{"compound": "amorphous InGaZnO_x (In/Ga/Zn molar ratio 1/1/2)", "system": "Zn atom (neighbours O at 1.87, 1.91 and 1.96 Å; nearest metal Ga at 3.02 Å; 2.51 Å from the defect) at an O vacancy holding one H (charge 0; as H on metal; the missing O was bonded to 2 Ga and 1 Zn; nearest metals Ga at 1.9 Å, Zn at 2.5 Å, Ga at 2.7 Å, Zn at 3.1 Å and Zn at 3.2 Å)", "method": "HSE06 on r2SCAN geometries", "remark": "not checked against measurements; a learned potential made the glass; the isotropic part lacks core polarization; this form is never the stable one in HSE06", "⁶⁷Zn isotropic hyperfine parameter A_iso [MHz]": 22.1, "principal value of A(⁶⁷Zn) with the smallest magnitude [MHz]": 18.9, "intermediate-magnitude principal value of the ⁶⁷Zn hyperfine tensor [MHz]": 20.3, "⁶⁷Zn hyperfine principal value (largest in magnitude) [MHz]": 27.1}